gaseous S(OtBu)2 was studied in PBE0-D3(BJ), where its S-O distance (centre to ligand) equals 1.627 Å, its intrinsic atomic orbital charge on the central S equals 0.61 e and its Bader charge on the central S equals 1.14 e.